wz-AlN with a cation-site B concentration of 4.17%, cell relaxed to zero stress, single Al46B2N48 SQS, lowest-energy polarization inversion path found with no imposed uniformity, 48 f.u. by DFT-PBEsol (remark: not checked against measurements) => ferroelectric switching barrier 84.5 meV per formula unit
wz-AlN with a cation-site B concentration of 6.25%, cell relaxed to zero stress, single Al45B3N48 SQS, lowest-energy polarization inversion path found with no imposed uniformity, 48 f.u. by DFT (LDA) (remark: not checked against measurements) => ferroelectric switching barrier 87.2 meV per formula unit
polar orthorhombic (Pca21) Hf0.5Zr0.5O2 with Ca on 3.12% of the cation sites and compensating vacancies on 1.56% of the O sites, (001) film at 0% biaxial strain, one quasi-random Zr16Hf15CaO63 cell, lowest unconstrained path found for polarization reversal in 32 formula units by DFT (LDA) (remark: not checked against measurements) => ferroelectric switching barrier 36.3 meV per formula unit
wz-GaN with a cation-site Dy concentration of 16.7%, cell relaxed to zero stress, single Ga40Dy8N48 SQS, lowest-energy polarization inversion path found with no imposed uniformity, 48 f.u. by HSE06 on r2SCAN+rVV10 geometries (remark: not checked against measurements) => ferroelectric switching barrier 84.5 meV per formula unit
polar orthorhombic (Pca21) Hf0.5Zr0.5O2 with La on 3.12% of the cation sites, Y on 3.12% of the cation sites and compensating vacancies on 1.56% of the O sites, stress-free, one quasi-random Hf15Zr15LaYO63 cell, uniform polarization reversal with oxygen crossing the cation planes, through Pbcm by DFT (r2SCAN) (remark: not checked against measurements) => ferroelectric switching barrier 152.0 meV per formula unit, energy difference between the reversed and initial states at fixed dopant positions -2.8 meV per formula unit, c-axis spontaneous polarization, half the polarization change on switching 67.1 μC/cm²
wurtzite Al0.67Sc0.33N with Y on 8.33% of the cation sites, (0001) film at +3% biaxial strain, one quasi-random Al28Sc16Y4N48 cell, uniform polarization reversal through the layered hexagonal structure by HSE06 on r2SCAN+rVV10 geometries (remark: not checked against measurements) => ferroelectric switching barrier 75.1 meV per formula unit
wz-AlN with a cation-site Lu concentration of 16.7%, (0001)-oriented film at +1% biaxial strain, single Al40Lu8N48 special quasirandom structure, lowest unconstrained polarization-switching path found for 48 formula units by DFT-PBEsol (remark: not checked against measurements) => ferroelectric switching barrier 69.7 meV per formula unit
Pca2₁ Hf0.5Zr0.5O2 with 6.25% La on cation sites, compensated by vacancies on 1.56% of O sites, film orientation (001), biaxial strain -2%, one Hf15Zr15La2O63 SQS, switching path: uniform, via Pbcm, oxygen through the cation planes by r2SCAN+rVV10 (remark: not checked against measurements) => ferroelectric switching barrier 128.9 meV per formula unit, energy difference between the reversed and initial states at fixed dopant positions 4.6 meV per formula unit, c-axis spontaneous polarization, half the polarization change on switching 63.7 μC/cm²